Calculated properties

According to r²SCAN, Ba4Ag3 (#166) has an energy of formation of -0.2 eV/atom.

At the r²SCAN level, PrZnSbO (#129) shows an energy of formation of -1.8 eV/atom.